{"compound": "trigonal Br7SY3", "space_group": "P3m1, #156", "method": "r2SCAN+rVV10", "Vzz(Y) [×10²¹ V/m²]": -2.02, "asymmetry parameter η of the Y EFG tensor": 0.97, "Vzz(S) [×10²¹ V/m²]": 0.13, "asymmetry parameter η of the S EFG tensor": 0.00, "magnitude of CQ(S) [MHz]": 0.218, "highest-frequency S NQR line [MHz]": 0.109}
{"compound": "kalicinite (KHCO3)", "method": "r2SCAN+rVV10", "electron effective mass [m_0]": 0.84}